Simulation summary

| Crystal | Symmetry | Case | Theory | Remark | Magnetic moment per atom [μB per atom] | observed |
|---|---|---|---|---|---|---|
| Mn3SnGe2 (manganese tin germanide) | P6/mmm, No. 191 | - | rSCAN | - | 1.1 | - |
| Mo2ZrS3Te3 | P3m1, No. 156 | lattice fixed to that of Hf2ZrS3Te3 | rVV10 | - | 0.2 | - |
| BaCoSO | P21/m, No. 11 | - | r2SCAN | - | 0.0 | - |
| Tl4IrO4 (thallium iridium oxide) | C2/m, No. 12 | - | TASK | - | 0.3 | - |
| Zr2CrMn2Fe | C2/m | - | PBEsol+SOC | doubtful | 0.5 | - |
| intermetallic Ru2FePd5 | I4/mmm, No. 139 | - | BEEF-vdW | not the ground state | 0.5 | - |
| VCoSb (vanadium cobalt antimonide) | F-43m, No. 216 | pressurized to 2.5 GPa | PBEsol | - | 0.3 | VCoSb (C1_b half-Heusler, F-43m) at ambient pressure: saturation moment per atom 0.06 μB |
| CdMn2ZrO6 (cadmium manganese zirconium oxide) | R3, No. 146 | - | HSE06 | - | 0.8 | - |
| NiSiO3 | R-3, No. 148 | uniaxial [0001] strain of -1.5% | PBEsol+U | - | 0.4 | - |
| intermetallic CrAu2 | P63/mmc, No. 194 | - | PBEsol+SOC | not the ground state | 1.3 | - |
| intermetallic MnRh2In | R-3m, No. 166 | - | PBEsol | - | 0.0 | - |
| intermetallic Ti3Co4Zn | R-3m, No. 166 | - | BEEF-vdW | - | 0.3 | - |